First-principles data

When Cs2Ga2As2O [C2/m] is calculated with r2SCAN+rVV10, the b-axis hole effective mass is 0.76 m₀, the hole mass 18° off the bc-plane normal is 2.3 m₀ and the m_h at 18° to [001] is 5.3 m₀. We ran r2SCAN+rVV10 on bismuth sulfoiodide (BiSI) [P21/m, monoclinic] and found that its hole effective mass along a direction 3° from [101] is 0.83 m₀, its b-axis hole effective mass is 1.9 m₀ and its hole effective mass along a direction 8° from [10−1] is 2.8 m₀.